YOs<sub>2</sub>Ge<sub>2</sub> (space group I4/mmm, tetragonal) was studied in PBEsol+SOC, where its calculated band-gap energy equals 0.00 eV.
Ge2Bi2Te5 (space group P1) (P1 order with 44% unlike pairs) was studied in LDA, where its calculated band-gap energy equals 0.43 eV.
Within GGA-PBEsol, Ta<sub>4</sub>CoNi<sub>3</sub>Si<sub>4</sub> (space group Pmm2, orthorhombic) is found to have a DOS near E<sub>F</sub> (about ±0.4 eV) of 0.439 states/eV per atom.
MnFe<sub>3</sub>Al<sub>2</sub> (space group Cmmm, orthorhombic) (under 8 GPa pressure) was studied in vdW-DF2, where its net magnetization equals 0.23 μ_B/atom.
NaBaLaBr<sub>6</sub> (space group P3, trigonal) was studied in GGA-PBEsol, where its formation energy per atom equals -2.15 eV per atom.
BaZn<sub>2</sub>As<sub>2</sub> (space group P-3m1, trigonal) (ε<sub>biax</sub> = +2% in the (0001) plane) was studied in r²SCAN, where its median optical transition energy equals 3.455 eV, its ΔE vs. the undeformed cell equals 6.762 meV per atom and its direction-averaged in-plane stress σ<sub>ip</sub> (positive for tension) equals 2.153 GPa.
Within LDA, Pb<sub>4</sub>SSe<sub>2</sub>Te (space group P4mm, tetragonal) is found to have a volume of 28.8 Å³/atom.
MgTaAg<sub>6</sub> (space group P4/mmm, tetragonal) (at the lattice parameters of MgTaPd<sub>6</sub>) was studied in HSE, where its DOS near E<sub>F</sub> (about ±0.2 eV) equals 0.414 states/eV per atom.
Within DSH, HfTi<sub>3</sub>O<sub>8</sub> (space group R-3m, rhombohedral) is found to have a calculated band-gap energy of 3.53 eV.
Within PBEsol+DMFT, MnHg<sub>3</sub>Se<sub>4</sub> (space group P-43m, cubic) (ε<sub>biax</sub> = +0.5% in the (111) plane) is found to have a calculated band-gap energy of 0.41 eV.
Within HSE, NiTa2Cl12 (space group P-1) (-3.6% uniaxial strain along [100], other dimensions held) (remark: doubtful) is found to have an effective mass of electrons of 2.70 m₀.
Be<sub>2</sub>BO<sub>3</sub>H (space group R-3c, rhombohedral) (ε<sub>biax</sub> = -1.5% in the (0001) plane) was studied in r²SCAN+rVV10, where its hole eff. mass (directional harmonic avg.) equals 1.447 m₀, its ΔE vs. the undeformed cell equals 6.114 meV per atom and its direction-averaged in-plane stress σ<sub>ip</sub> (positive for tension) equals -6.660 GPa.
Ag5Al6 (space group Immm) (at 4.5 GPa) was studied in PET-OMat-S (machine-learned potential) (remark: doubtful: it relaxed to a cell whose proportions differ from the given one's by over 8%), where its volume equals 16.8 Å³/atom.
Within GGA-PBEsol, Mn<sub>3</sub>Ir<sub>4</sub> (space group I4/mmm, tetragonal) is found to have a volume of 12.6 Å³/atom.
Within HSE06+D3, CSe<sub>2</sub> (space group P4<sub>2</sub>/mnm, tetragonal) (under 1.5 GPa pressure) is found to have a volume of 27.6 Å³/atom.
Within GGA-PBEsol, LiLu<sub>2</sub>RuO<sub>6</sub> (space group C2/m, monoclinic) is found to have a formation energy per atom of -2.43 eV per atom.